Computed values

When CdNiSnO<sub>4</sub> (cadmium nickel tin oxide) in Imma is calculated with r2SCAN+U, the mean Bader atomic volume of cadmium is 17.0 Å^3, the mean Bader atomic volume of nickel is 9.3 Å^3, the mean Bader atomic volume of tin is 10.1 Å^3 and the mean Bader atomic volume of oxygen is 12.9 Å^3.
When MgHf<sub>2</sub>CoIr<sub>2</sub>Al<sub>2</sub> in P-4m2 is calculated with r2SCAN, the mean Bader atomic volume of magnesium is 5.3 Å^3, the mean Bader atomic volume of hafnium is 13.3 Å^3, the mean Bader atomic volume of cobalt is 14.7 Å^3, the mean Bader atomic volume of iridium is 30.8 Å^3 and the mean Bader atomic volume of aluminum is 8.5 Å^3.
When zirconium trichloride (ZrCl<sub>3</sub>) in C2/m is calculated with r2SCAN+rVV10, the mean Bader atomic volume of zirconium is 13.5 Å^3 and the mean Bader atomic volume of chlorine is 29.3 Å^3.
We ran r2SCAN+rVV10 on K4PI in Pnma and found that its mean Bader atomic volume of potassium is 25.7 Å^3, its mean Bader atomic volume of phosphorus is 59.8 Å^3 and its mean Bader atomic volume of iodine is 65.6 Å^3.
When K<sub>7</sub>Au<sub>5</sub>O<sub>2</sub> (potassium gold oxide) in Immm is calculated with r2SCAN, the mean Bader atomic volume of potassium is 21.1 Å^3, the mean Bader atomic volume of gold is 40.9 Å^3 and the mean Bader atomic volume of oxygen is 16.4 Å^3.
When rubidium orthoborate (Rb<sub>3</sub>BO<sub>3</sub>) in P2<sub>1</sub>/c is calculated with r2SCAN, the mean Bader atomic volume of rubidium is 25.5 Å^3, the mean Bader atomic volume of boron is 1.8 Å^3 and the mean Bader atomic volume of oxygen is 18.6 Å^3.
We ran r2SCAN+rVV10 on C<sub>14</sub>H<sub>8</sub>N<sub>2</sub>O<sub>2</sub> in P2<sub>1</sub>/c and found that its mean Bader atomic volume of carbon is 9.8 Å^3, its mean Bader atomic volume of hydrogen is 6.5 Å^3, its mean Bader atomic volume of oxygen is 14.5 Å^3 and its mean Bader atomic volume of nitrogen is 16.5 Å^3.
When Ba<sub>3</sub>SnS<sub>5</sub> (barium tin sulfide) in I4/mcm is calculated with r2SCAN+rVV10, the mean Bader atomic volume of barium is 26.5 Å^3, the mean Bader atomic volume of tin is 17.0 Å^3 and the mean Bader atomic volume of sulfur is 31.6 Å^3.
When NaLiS (sodium lithium sulfide) in P4/nmm is calculated with r2SCAN, the mean Bader atomic volume of sodium is 9.7 Å^3, the mean Bader atomic volume of lithium is 3.4 Å^3 and the mean Bader atomic volume of sulfur is 39.1 Å^3.
We ran r2SCAN on La3Zn2As6 in C2/m and found that its mean Bader atomic volume of lanthanum is 21.6 Å^3, its mean Bader atomic volume of zinc is 15.0 Å^3 and its mean Bader atomic volume of arsenic is 27.0 Å^3.
When MgZr<sub>3</sub>NiIr<sub>2</sub>Al<sub>2</sub> in Amm2 is calculated with r2SCAN, the mean Bader atomic volume of magnesium is 5.9 Å^3, the mean Bader atomic volume of zirconium is 14.3 Å^3, the mean Bader atomic volume of nickel is 27.1 Å^3, the mean Bader atomic volume of iridium is 29.9 Å^3 and the mean Bader atomic volume of aluminum is 9.8 Å^3.
When CaLa<sub>3</sub>Ti<sub>4</sub>O<sub>12</sub> (calcium lanthanum titanium oxide) in Pm is calculated with r2SCAN+U, the mean Bader atomic volume of calcium is 11.9 Å^3, the mean Bader atomic volume of lanthanum is 17.4 Å^3, the mean Bader atomic volume of titanium is 7.4 Å^3 and the mean Bader atomic volume of oxygen is 12.6 Å^3.
When CaLa<sub>2</sub>TiO<sub>6</sub> (calcium lanthanum titanium oxide) in R-3 is calculated with r2SCAN, the mean Bader atomic volume of calcium is 10.7 Å^3, the mean Bader atomic volume of lanthanum is 18.8 Å^3, the mean Bader atomic volume of titanium is 6.7 Å^3 and the mean Bader atomic volume of oxygen is 13.5 Å^3.
When Ba<sub>2</sub>LaUO<sub>6</sub> (barium lanthanum uranium oxide) in I4/m is calculated with r2SCAN+U, the mean Bader atomic volume of barium is 25.0 Å^3, the mean Bader atomic volume of lanthanum is 18.1 Å^3, the mean Bader atomic volume of uranium is 15.1 Å^3 and the mean Bader atomic volume of oxygen is 15.5 Å^3.
We ran r2SCAN+rVV10 on Ba<sub>4</sub>LaSe<sub>5</sub> (barium lanthanum selenide) in I4/mmm and found that its mean Bader atomic volume of barium is 27.9 Å^3, its mean Bader atomic volume of lanthanum is 25.9 Å^3 and its mean Bader atomic volume of selenium is 40.8 Å^3.
When YCuSnTe<sub>3</sub> (yttrium copper tin telluride) in P2<sub>1</sub>/m is calculated with r2SCAN+rVV10, the mean Bader atomic volume of yttrium is 16.2 Å^3, the mean Bader atomic volume of copper is 15.1 Å^3, the mean Bader atomic volume of tin is 25.2 Å^3 and the mean Bader atomic volume of tellurium is 39.5 Å^3.
We ran r2SCAN+rVV10 on K<sub>2</sub>ZrTeSe<sub>2</sub> in Cmcm and found that its mean Bader atomic volume of potassium is 23.3 Å^3, its mean Bader atomic volume of zirconium is 15.3 Å^3, its mean Bader atomic volume of tellurium is 59.3 Å^3 and its mean Bader atomic volume of selenium is 39.0 Å^3.
We ran r2SCAN on HfNbFeSi<sub>2</sub> (hafnium niobium iron silicide) in C2/m and found that its mean Bader atomic volume of hafnium is 13.1 Å^3, its mean Bader atomic volume of niobium is 15.8 Å^3, its mean Bader atomic volume of iron is 13.2 Å^3 and its mean Bader atomic volume of silicon is 16.3 Å^3.
We ran r2SCAN on Ni4Sn3Sb9 in Cm and found that its mean Bader atomic volume of nickel is 14.6 Å^3, its mean Bader atomic volume of tin is 25.6 Å^3 and its mean Bader atomic volume of antimony is 27.3 Å^3.
We ran r2SCAN on AgBiPdF<sub>6</sub> (silver bismuth palladium fluoride) in P4<sub>2</sub>nm and found that its mean Bader atomic volume of silver is 20.1 Å^3, its mean Bader atomic volume of bismuth is 18.1 Å^3, its mean Bader atomic volume of palladium is 15.5 Å^3 and its mean Bader atomic volume of fluorine is 15.8 Å^3.
We ran r2SCAN+rVV10 on bismuth disulfide (BiS<sub>2</sub>) in C2/m and found that its mean Bader atomic volume of bismuth is 22.5 Å^3 and its mean Bader atomic volume of sulfur is 24.8 Å^3.
When Sr2V2O7 in P-1 is calculated with r2SCAN, the mean Bader atomic volume of strontium is 16.7 Å^3, the mean Bader atomic volume of vanadium is 7.3 Å^3 and the mean Bader atomic volume of oxygen is 15.7 Å^3.
When Sr<sub>2</sub>In<sub>3</sub>Sn intermetallic in Cm is calculated with r2SCAN, the mean Bader atomic volume of strontium is 21.7 Å^3, the mean Bader atomic volume of indium is 33.3 Å^3 and the mean Bader atomic volume of tin is 38.2 Å^3.
We ran r2SCAN on NbAl<sub>2</sub> intermetallic in Cmmm and found that its mean Bader atomic volume of niobium is 20.2 Å^3 and its mean Bader atomic volume of aluminum is 14.1 Å^3.